Computed values

At the DFT-r2SCAN level, Au2 La8 Pt1 (space group C2/m, no. 12) shows a worst-axis ρ_0λ of 34.4 ×10⁻¹⁶ Ω m². According to DFT-r2SCAN, Al1 Si2 Y3 (space group Pnma, no. 62) has a worst-axis ρ_0λ of 75.4 ×10⁻¹⁶ Ω m² and a current spin polarization of 14 %. According to DFT-r2SCAN, Ga1 Rh5 Sc6 (space group Immm, no. 71) has a worst-axis ρ_0λ of 22.2 ×10⁻¹⁶ Ω m². At the DFT-r2SCAN level, Ag1 Au2 Ba8 P1 (space group P2/m, no. 10) shows a worst-axis ρ_0λ of 83.6 ×10⁻¹⁶ Ω m² and a current spin polarization of -7 %. At the DFT-r2SCAN level, La5 Sn3 (space group P6_3/mcm, no. 193) shows a worst-axis ρ_0λ of 113 ×10⁻¹⁶ Ω m² and a current spin polarization of 76 %. According to DFT-r2SCAN, Ir3 Mo1 (space group Pmmn, no. 59) has a worst-axis ρ_0λ of 11.5 ×10⁻¹⁶ Ω m². At the DFT-r2SCAN level, La2PdCuAs2O2 (space group P-4m2) shows a worst-axis ρ_0λ of 389 ×10⁻¹⁶ Ω m². At the r²SCAN+U level, Ni1 O3 Pd1 (space group Imm2, no. 44) shows a worst-axis ρ_0λ of 826 ×10⁻¹⁶ Ω m². At the DFT-r2SCAN level, C2 Rh1 Sr2 (space group P-3m1, no. 164) shows a worst-axis ρ_0λ of 40.1 ×10⁻¹⁶ Ω m² and a current spin polarization of 1 %. At the r²SCAN+rVV10 level, Bi3 Se3 Te1 (space group P2_1/m, no. 11) shows a worst-axis ρ_0λ of 210 ×10⁻¹⁶ Ω m². At the DFT-r2SCAN level, Sr5Ca2Sn3N2 (space group Cmmm) shows a worst-axis ρ_0λ of 617 ×10⁻¹⁶ Ω m². At the DFT-r2SCAN level, Cu1 Ge3 La2 (space group P-6m2, no. 187) shows a worst-axis ρ_0λ of 124 ×10⁻¹⁶ Ω m². According to r²SCAN+rVV10, Ba3Au4Bi2 (space group C2/m) has a worst-axis ρ_0λ of 382 ×10⁻¹⁶ Ω m². At the DFT-r2SCAN level, Fe1 Ir3 Ru1 (space group C2/m, no. 12) shows a worst-axis ρ_0λ of 26.4 ×10⁻¹⁶ Ω m². According to DFT-r2SCAN, TiCu4ZnAl2 (space group I41/amd) has a worst-axis ρ_0λ of 41.7 ×10⁻¹⁶ Ω m². According to DFT-r2SCAN, Ni1 Sn1 Zr2 (space group P2_1/m, no. 11) has a worst-axis ρ_0λ of 25.5 ×10⁻¹⁶ Ω m². At the DFT-r2SCAN level, Fe1 Mn1 Ti2 (space group P4/mmm, no. 123) shows a worst-axis ρ_0λ of 10.7 ×10⁻¹⁶ Ω m² and a current spin polarization of -28 %. According to DFT-r2SCAN, LaNiSn (space group P-62m) has a worst-axis ρ_0λ of 85.7 ×10⁻¹⁶ Ω m². According to DFT-r2SCAN, Ag1 Bi1 O4 Zn1 (space group Imma, no. 74) has a worst-axis ρ_0λ of 489 ×10⁻¹⁶ Ω m². According to DFT-r2SCAN, Ge6 La11 Ni4 (space group C2/m, no. 12) has a worst-axis ρ_0λ of 111 ×10⁻¹⁶ Ω m². At the DFT-r2SCAN level, Ca5Au4Ga (space group P4/mmm) shows a worst-axis ρ_0λ of 19.1 ×10⁻¹⁶ Ω m². According to DFT-r2SCAN, Ag1 Pd2 Te2 (space group C2/m, no. 12) has a worst-axis ρ_0λ of 11.6 ×10⁻¹⁶ Ω m². According to DFT-r2SCAN, Ga2 Rh3 Ti3 (space group R3m, no. 160) has a worst-axis ρ_0λ of 185 ×10⁻¹⁶ Ω m² and a current spin polarization of 64 %. At the DFT-r2SCAN level, In2 Sr1 Zn2 (space group I4/mmm, no. 139) shows a worst-axis ρ_0λ of 14.3 ×10⁻¹⁶ Ω m². According to DFT-r2SCAN, Al1 Hf1 Zr2 (space group P4/mmm, no. 123) has a worst-axis ρ_0λ of 16.0 ×10⁻¹⁶ Ω m². According to DFT-r2SCAN, Ag1 Zn1 Zr1 (space group P6_3/mmc, no. 194) has a worst-axis ρ_0λ of 35.2 ×10⁻¹⁶ Ω m². According to DFT-r2SCAN, Co1 Ga4 Sm1 (space group Cmcm, no. 63) has a worst-axis ρ_0λ of 38.6 ×10⁻¹⁶ Ω m². According to DFT-r2SCAN, Y6Co2Au (space group Immm) has a worst-axis ρ_0λ of 46.2 ×10⁻¹⁶ Ω m² and a current spin polarization of 16 %. At the DFT-r2SCAN level, PrSi2 (space group I41/amd) shows a worst-axis ρ_0λ of 14.1 ×10⁻¹⁶ Ω m². According to DFT-r2SCAN, MnSi4P4 (space group P1) has a worst-axis ρ_0λ of 82.8 ×10⁻¹⁶ Ω m² and a current spin polarization of -100 %. According to DFT-r2SCAN, Ca1 Mg14 Sb1 (space group Amm2, no. 38) has a worst-axis ρ_0λ of 22.9 ×10⁻¹⁶ Ω m². At the DFT-r2SCAN level, Ti2NbPd8 (space group C2/m) shows a worst-axis ρ_0λ of 33.5 ×10⁻¹⁶ Ω m².